Computed values

Task: estimate the r²SCAN with HSE06 band edges result for interstitial Pd in ScAl7N8 (Cm) (an ordered alloy) (remark: a lower state may be missing; less sure for a partly filled d or f shell; an unsure finite-size correction; a charge may not be stable; the host's gap may be too narrow).
Answer: (3+/2+) thermodynamic transition level above the valence band edge 0.58 eV and (3+/2+) thermodynamic transition level below the conduction band edge 4.76 eV

Q: What does r²SCAN with HSE06 band edges give for a Re-for-Hf substitution in HZO (HfZrO4) (P21) (alloy with ordered site occupancies) (remark: spin-orbit coupling matters here, and is left out; less sure for a partly filled d or f shell; an unsure finite-size correction; the host's gap may be too narrow)?
A: The (3−/5−) thermodynamic transition level above the valence band edge is 4.99 eV and the (3−/5−) thermodynamic transition level below the conduction band edge is 0.72 eV.